| compound | system | theory | remark | result |
|---|---|---|---|---|
| NH$_3$-mediated Si–O bond hydrolysis in Si(OH)$_2$F–OSi(OH)$_3$ (SiO$_2$ cluster model) in water | explicit solvation by 3 further H2O, 1 mol dm⁻³ etchant, by an associative mechanism | LC-ωPBE-D3(BJ)/SMD//B3LYP-D4 | this method missed its lab check; the change with temperature is unreliable | log10 of the Eyring rate constant per bond (s⁻¹) at 80 °C and 1 M etchant 4.7 |
| HF$_2$⁻-induced Si–N bond breaking in water at the SiH-NH vertex of a Si$_4$(NH)$_6$ cage that represents silicon nitride and carries H at its remaining vertices | explicit solvation by 3 further H2O, 1 mol dm⁻³ etchant, by an associative mechanism | ωB97M-V/C-PCM//B3LYP-D4 | this method missed its lab check; the change with temperature is unreliable; ωB97M-V's Si-N barriers are far below those from measured etch rates | log10 of the Eyring rate constant per bond (s⁻¹) at 80 °C and 1 M etchant 3.6 |
| the aqueous oxidation of the Ge-Si bond of GeH2-Si on an edge of a ten-atom cage cut from silicon and capped with H, as on a (100) face, with Si elsewhere (a cluster model of SiGe) by HO2⁻ | 3 further explicit waters, etchant at 1 mol/L, multistep oxidation | LC-ωPBE-D3(BJ)/SMD//B3LYP-D4 | this method missed its lab check; the change with temperature is unreliable; ωB97M-V's barriers for Ge and SiGe are far above those from measured etch rates | log10 of the Eyring rate constant per bond (s⁻¹) at 80 °C and 1 M etchant -2.3 |
| nucleophilic attack by F⁻(aq) on the SiON model cluster Si(OSiH$_3$)$_2$(NH$_2$)-OSiH$_3$ with rupture of the Si–O bond | explicit solvation by 3 further H2O, 1 mol dm⁻³ etchant, by an associative mechanism | LC-ωPBE-D3(BJ)/SMD//B3LYP-D4 | this method missed its lab check; the change with temperature is unreliable | log10 of the Eyring rate constant per bond (s⁻¹) at 80 °C and 1 M etchant -1.1 |
| cleavage of the Si–O bond by HF in water for the Si(OSiH$_3$)$_2$F-OSiH$_3$ cluster model of SiO$_2$ | explicit solvation by 3 further H2O, 1 mol dm⁻³ etchant, by an associative mechanism | ωB97M-V/C-PCM//B3LYP-D4 | this method missed its lab check; the change with temperature is unreliable | log10 of the Eyring rate constant per bond (s⁻¹) at 80 °C and 1 M etchant 3.5 |
| cleavage of the Si–O bond in Si(OSiH$_3$)$_2$(CH$_3$)-OSiH$_3$, a molecular model of low-k organosilicate glass, by the H$_2$F$_3$⁻ ion in water | explicit solvation by 3 further H2O, 1 mol dm⁻³ etchant, by an associative mechanism | PBE0-D3(BJ)/SMD//B3LYP-D4 | this method missed its lab check; the change with temperature is unreliable | log10 of the Eyring rate constant per bond (s⁻¹) at 80 °C and 1 M etchant -0.2 |
| the aqueous oxidation of the Si-Si bond of Si(SiH3)(NH2)(OH)-SiH3 (a cluster model of silicon with nitrogen) by H2O2 | 3 further explicit waters, etchant at 1 mol/L, multistep oxidation | ωB97M-V/C-PCM//B3LYP-D4 | this method missed its lab check; the change with temperature is unreliable | log10 of the Eyring rate constant per bond (s⁻¹) at 80 °C and 1 M etchant 0.9 |
| acid hydrolysis of the Si–O bond in the SiO$_2$ cluster model Si(OH)$_2$F-OSiH$_3$ by aqueous H$_3$O⁺ | explicit solvation by 2 further H2O, 1 mol dm⁻³ etchant, by an associative mechanism | DLPNO-CCSD(T)/CBS//B3LYP-D4 plus ωB97M-V/SMD solvation | this method missed its lab check; the change with temperature is unreliable; probably too high, as the hydronium must stay beside the bond | log10 of the Eyring rate constant per bond (s⁻¹) at 80 °C and 1 M etchant -0.9; log10 of the Eyring rate constant per bond (s⁻¹) at 160 °C and 1 M etchant 0.0 |
| aqueous oxidation of the Si-Si bond of Si(OH)3-SiH3 (a cluster model of silicon) by peracetic acid with HF | 3 additional explicit water molecules, 1 M preassociated etchant, stepwise oxidation | PBE0-D3(BJ)/SMD//B3LYP-D4 | this method missed its lab check; the change with temperature is unreliable | log10 of the Eyring rate constant per bond (s⁻¹) at 80 °C and 1 M preassociated etchant 1.1 |
| aqueous etch step in which water breaks the Ge-H bond of SiGe (modeled as the cluster GeH(SiH$_3$)(OH)-H) | extra explicit H2O: 3, medium: pure water, mechanism: direct with no adduct | LC-ωPBE-D3(BJ)/SMD//B3LYP-D4 | this method missed its lab check; the change with temperature is unreliable; ωB97M-V's barriers for Ge and SiGe are far above those from measured etch rates | log10 of the reaction rate per bond in 1/s from the Eyring equation for pure water at 80 °C -12.5; log10 of the reaction rate per bond in 1/s from the Eyring equation for pure water at 160 °C -9.3 |
| aqueous-phase Si–C bond cleavage by H2O in Si(OH)$_3$-C(SiH$_3$)$_3$ (SiC or SiCO cluster model) | extra explicit H2O: 3, medium: pure water, mechanism: direct with no adduct | r2SCAN-D4/SMD//B3LYP-D4 | this method missed its lab check; the change with temperature is unreliable | log10 of the reaction rate per bond in 1/s from the Eyring equation for pure water at 80 °C -4.7; log10 of the reaction rate per bond in 1/s from the Eyring equation for pure water at 160 °C -3.1 |
| Si–F bond-breaking reaction of SiH(SiH$_3$)$_2$–F, a cluster model for Si following halogen-based etching, with OH⁻(aq) | explicit solvation by 3 further H2O, 1 mol dm⁻³ etchant, by an associative mechanism | r2SCAN-D4/SMD//B3LYP-D4 | this method missed its lab check; the change with temperature is unreliable; rough, as its top isn't a saddle | log10 of the Eyring rate constant per bond (s⁻¹) at 80 °C and 1 M etchant 6.5 |
| Si-H bond cleavage in Si(SiH$_3$)(OH)$_2$-H (Si cluster model) by aqueous F⁻ | explicit solvation by 3 further H2O, 1 mol dm⁻³ etchant, by an associative mechanism | LC-ωPBE-D3(BJ)/SMD//B3LYP-D4 | this method missed its lab check; the change with temperature is unreliable | log10 of the Eyring rate constant per bond (s⁻¹) at 80 °C and 1 M etchant -0.7 |
| aqueous cleavage of the Si-O bond of Si(OH)2-O in the ring Si(OH)2O(SiH2O)4 (a cluster model of SiO2) by HF2⁻ | explicit solvation by 3 further H2O, 1 mol dm⁻³ etchant, by an associative mechanism | PBE0-D3(BJ)/SMD//B3LYP-D4 | this method missed its lab check; the change with temperature is unreliable | log10 of the Eyring rate constant per bond (s⁻¹) at 80 °C and 1 M etchant 3.3 |
| cleavage of the Ge–S bond by HBr in water for the GeH$_2$(OH)-SGeH$_3$ cluster model of GeS$_2$ | 3 extra explicit H2O, [preassociated etchant] = 1 M, direct route, no adduct | PBE0-D3(BJ)/SMD//B3LYP-D4 | this method missed its lab check; the change with temperature is unreliable | log10 of the Eyring rate constant per bond (s⁻¹) at 80 °C and 1 M preassociated etchant 1.7 |
| hydrolytic Si–N scission by the acid H$_3$O⁺(aq) in a Si(NH$_2$)F$_2$-NHSiH$_3$ cluster representing silicon nitride | explicit solvation by 3 further H2O, 1 mol dm⁻³ etchant, by an associative mechanism | ωB97M-V/C-PCM//B3LYP-D4 | this method missed its lab check; the change with temperature is unreliable; probably overstates the barrier, as another protonated group would leave first; ωB97M-V's Si-N barriers are far below those from measured etch rates | log10 of the Eyring rate constant per bond (s⁻¹) at 80 °C and 1 M etchant 6.1; log10 of the Eyring rate constant per bond (s⁻¹) at 160 °C and 1 M etchant 6.0 |